Task: estimate the r²SCAN result for CoB (I4₁/amd) ((001) in-plane biaxial strain of -0.5%).
Answer: strain normal to the (001) plane 0.398 %

Q: What does HSE06 give for Pb₃MgS₄ (P4/mmm) ((001) in-plane biaxial strain of +1%)?
A: The strain normal to the (001) plane is -0.331 %.

Task: estimate the r²SCAN result for In8As7Sb (P-4m2) (+3.6% biaxial strain in the (001) plane).
Answer: strain normal to the (001) plane -4.148 %

Task: estimate the r²SCAN result for ZrIrGa₅ (P4/mmm) ((001) in-plane biaxial strain of +1%).
Answer: strain normal to the (001) plane -0.811 %

Task: estimate the r²SCAN result for Cr₈Ru (I4/mmm) ((001) in-plane biaxial strain of -1.5%).
Answer: strain normal to the (001) plane 0.984 %

Task: estimate the GGA-PBEsol result for FeRh₄AuGa₂ (P4/mmm) ((001) in-plane biaxial strain of +3%).
Answer: strain normal to the (001) plane -5.407 %

Task: estimate the GGA-PBEsol result for RhNi₄ (I4/mmm) ((001) in-plane biaxial strain of +1%).
Answer: strain normal to the (001) plane -1.289 %

Task: estimate the GGA-PBEsol result for LaMnPtGe₂ (I4̄m2) ((001) in-plane biaxial strain of -2%).
Answer: strain normal to the (001) plane 2.015 %

Task: estimate the r²SCAN result for PtAgCuAl (Pmmm) ((001) in-plane biaxial strain of +1.6%).
Answer: strain normal to the (001) plane -1.879 %

Q: What does r²SCAN give for Cd₂GeSiN₄ (I4̄2m) ((001) in-plane biaxial strain of +3%)?
A: The strain normal to the (001) plane is -2.648 %.

Task: estimate the GGA-PBEsol result for CoPt₄ (I4/mmm) ((001) in-plane biaxial strain of +0.8%).
Answer: strain normal to the (001) plane -0.980 %

Q: What does r²SCAN give for SrCu₄Sn₂ (I4/mcm) ((001) in-plane biaxial strain of -1.2%)?
A: The strain normal to the (001) plane is 0.949 %.

Q: What does r²SCAN give for CaLaIr4As4 (P4/mmm) (+1.5% biaxial strain in the (001) plane)?
A: The strain normal to the (001) plane is -1.859 %.

Q: What does r²SCAN give for Pb4GeS5 (I4) (-0.8% biaxial strain in the (001) plane)?
A: The strain normal to the (001) plane is 0.253 %.

Task: estimate the r²SCAN result for Nb₅MoSn₂ (P4̄m2) ((001) in-plane biaxial strain of -2%).
Answer: strain normal to the (001) plane 1.425 %

Q: What does GGA-PBEsol give for Co₅Al₄ (I4/mmm) ((001) in-plane biaxial strain of -3%)?
A: The strain normal to the (001) plane is 3.518 %.

Q: What does GGA-PBEsol give for FeTi₂Ga₂ (P4/mbm) ((001) in-plane biaxial strain of -1.5%)?
A: The strain normal to the (001) plane is 1.514 %.

Task: estimate the HSE06 result for K3Na2AuO2Te (P-4m2) (-2% biaxial strain in the (001) plane).
Answer: strain normal to the (001) plane 1.097 %

Q: What does r²SCAN give for K₂LiAg₃V₂O₈ (P4̄) ((001) in-plane biaxial strain of +1%)?
A: The strain normal to the (001) plane is -1.897 %.

Q: What does GGA-PBEsol give for InGa₂Al₂P₅ (I4̄m2) ((001) in-plane biaxial strain of -1.5%)?
A: The strain normal to the (001) plane is 1.477 %.

Task: estimate the r²SCAN result for Au₃TaTe₄ (P4̄2m) ((001) in-plane biaxial strain of +2%).
Answer: strain normal to the (001) plane -1.382 %

Q: What does r²SCAN give for Hf4ZrN4 (I4/m) (-1% biaxial strain in the (001) plane)?
A: The strain normal to the (001) plane is 0.991 %.

Q: What does HSE06 give for ZrGeO₄ (P4/nbm) ((001) in-plane biaxial strain of -1%)?
A: The strain normal to the (001) plane is 0.605 %.

Task: estimate the GGA-PBEsol result for Li₂MnCl₄ (I4̄2m) ((001) in-plane biaxial strain of +1.6%).
Answer: strain normal to the (001) plane -2.071 %